First-principles data

(110)-oriented orthorhombic perovskite InYO3 surface | r²SCAN | surface energy 1.51 J/m²
β-Sr2SiO4 (space group P21/c), (10-1) surface | r²SCAN | surface energy 0.90 J/m²
(110)-oriented OsMoB2 surface (space group Imm2) | GGA-PBEsol | surface energy 2.96 J/m²
(210)-oriented Ga2RhCo surface (space group Fm-3m) | GGA-PBEsol | surface energy 1.82 J/m²